Calculated properties

Cu2GeSSe2 (Cmc21)
functional: MACE-MPA-0 (machine-learned potential)
min. optical phonon freq. at Γ (imag. as negative): 47.06 cm^-1

rhombohedral Ir4Cu3 intermetallic (R3), P = 10 GPa
functional: CHGNet 0.3.0 (machine-learned potential)
min. optical phonon freq. at Γ (imag. as negative): 41.14 cm^-1